Computed values

DFT (PBEsol) predicts that the (11-20) face of GeSi3 (space group P3m1, #156) (3.9 Å layer with hydrogen surface passivation) has a calculated minimum direct band gap of 3.077 eV.
DFT (PBE) gives the (0 1 0) face of Sc2TaNbO8 (space group Cmmm, #65) (t_film = 6.9 Å) a calculated minimum direct band gap of 3.231 eV.